A (110) slab of MgRh$_5$Zn$_4$ intermetallic in P4/mmm, #123 (4.2 Å film) was studied in HISS (remark: doubtful: it includes the strain energy of another functional's geometry), where its surface energy equals 1.85 J/m².
Within PET-MAD-S 1.6 (machine-learned potential), a (001) slab of linzhiite (FeSi$_2$) (10.2 Å film) is found to have a surface energy of 1.93 J/m².
The (100) surface of SrAgVTe3 in P21/m (7.6 Å film) was studied in mBEEF (remark: doubtful: it includes the strain energy of another functional's geometry), where its surface energy equals 0.38 J/m².
Within PET-OMAD-S (machine-learned potential), the (001) surface of RbHgSbSe3 in P21/c (4.2 Å film) is found to have a surface energy of 0.22 J/m².
Within optB88-vdW, a (010) slab of Sc$_2$Pt$_2$Ga$_3$Al intermetallic in Cm, #8 (8.4 Å film) (remark: doubtful: it includes the strain energy of another functional's geometry) is found to have a surface energy of 1.61 J/m².
A (100) slab of cadmium mercury telluride CdHg$_4$Te$_5$ in I$\bar{4}$m2, #119 (9.2 Å film) was studied in r²SCAN, where its surface energy equals 0.17 J/m².
Within PET-OMat-S (machine-learned potential), the (100) surface of HfTaAg in P4/nmm (13.5 Å film) is found to have a surface energy of 1.89 J/m².
A (11$\bar{2}$0) slab of SrAu$_2$Ga$_2$Sn intermetallic in P$\bar{3}$m1, #164 (4.5 Å film) was studied in PET-OMat-S (machine-learned potential), where its surface energy equals 0.48 J/m².
The (11-20) surface of TiVInC in P63mc (7.6 Å film) was studied in MACE-MPA-0 (machine-learned potential), where its surface energy equals 2.05 J/m².
Within r²SCAN, a (100)-oriented In$_2$AlAs$_2$Sb surface in I$\bar{4}$m2, #119 (6.5 Å film) is found to have a surface energy of 0.61 J/m².
Within r²SCAN, a (11$\bar{2}$0) slab of lead selenide PbSe in P6$_3$/mmc, #194 (6.3 Å film) is found to have a surface energy of 0.52 J/m².
Within GGA-PBEsol, the (001) surface of NaHF2 in Pnnm (6.9 Å film) is found to have a surface energy of 0.28 J/m².
The (101) surface of scheelite SrWO4 in I41/a (4.9 Å film) was studied in r²SCAN+SOC (remark: doubtful: it includes the strain energy of another functional's geometry), where its surface energy equals 0.55 J/m².
Within r²SCAN, a (110) slab of strontium yttrium telluride SrY$_2$Te$_4$ in Cmcm, #63 (8.3 Å film) is found to have a surface energy of 0.47 J/m².
A (100) slab of Ta$_4$Nb$_5$ intermetallic in I4/mmm, #139 (9.8 Å film) was studied in GGA-PBEsol, where its surface energy equals 2.70 J/m².
a (110)-oriented wolframite-type ScNbO$_4$ surface in P2/c, #13 (7.3 Å film) was studied in GAM (remark: doubtful: it includes the strain energy of another functional's geometry), where its surface energy equals 1.17 J/m².
Within MACE-MPA-0 (machine-learned potential), a (100)-oriented CaCO$_3$-IIIb surface in P$\bar{1}$, #2 (8.7 Å film) is found to have a surface energy of 0.49 J/m². When CaCO3 (R-3c) is measured, the surface energy is 0.23 J/m² (experimental).
Within MEAM (force field), the (11-20) surface of FeCoNi3 in R3m (7.4 Å film) is found to have a surface energy of 2.08 J/m².
Within r²SCAN, a (100) slab of SrCo$_2$Ga$_5$ intermetallic in Immm, #71 (9.9 Å film) is found to have a surface energy of 1.26 J/m².
A (101) slab of Hf$_5$MoRu$_4$ intermetallic in P4/mmm, #123 (9.5 Å film) was studied in PET-OMAD-S (machine-learned potential), where its surface energy equals 2.82 J/m².
Within vdW-DF3-opt2, a (100) slab of Cu$_5$Sn intermetallic in Cmmm, #65 (7.6 Å film) (remark: doubtful: it includes the strain energy of another functional's geometry) is found to have a surface energy of 1.37 J/m².
a (010)-oriented WMoGeSi$_3$ surface in Cmcm, #63 (4.0 Å film) was studied in r²SCAN+D3(BJ)+SOC, where its surface energy equals 2.50 J/m².
A (11$\bar{2}$0) slab of FePt$_2$Au intermetallic in R$\bar{3}$m, #166 (5.5 Å film) was studied in GGA-PBEsol, where its surface energy equals 2.02 J/m².
a (100)-oriented InAlAsSb surface in Pmn2$_1$, #31 (6.5 Å film) was studied in HSE12 (remark: doubtful: it includes the strain energy of another functional's geometry), where its surface energy equals 0.57 J/m².
Within GGA-PBEsol, a (11$\bar{2}$0) slab of Pt$_3$Ni intermetallic in R$\bar{3}$m, #166 (4.1 Å film) is found to have a surface energy of 2.42 J/m².
Within GGA-PBEsol, a (010) slab of magnesium mercury selenide MgHg$_2$Se$_3$ in Imm2, #44 (12.9 Å film) is found to have a surface energy of 0.20 J/m².
A (110) slab of Y$_4$RuPt$_3$ intermetallic in P4/mmm, #123 (9.7 Å film) was studied in GGA-PBEsol, where its surface energy equals 1.32 J/m².
Within GGA-PBEsol, the (100) surface of Ta2Si in I4/mcm (12.3 Å film) is found to have a surface energy of 3.43 J/m².
Within SevenNet-0 (machine-learned potential), the (001) surface of Ti2Pd5 in C2/c (3.5 Å film) is found to have a surface energy of 1.47 J/m².
Within GGA-PBEsol, a (11$\bar{2}$0) slab of HfTiNi$_2$ intermetallic in R$\bar{3}$m, #166 (4.1 Å film) is found to have a surface energy of 2.03 J/m².
Within DFT-LDA, a (110) slab of rubidium gallium iodide Rb$_4$GaI$_5$ in I4, #79 (15.9 Å film) (remark: doubtful: it includes the strain energy of another functional's geometry) is found to have a surface energy of 0.23 J/m².
The (110) surface of Ti3FeN in Cmcm (8.6 Å film) was studied in PET-OMat-S (machine-learned potential), where its surface energy equals 2.12 J/m².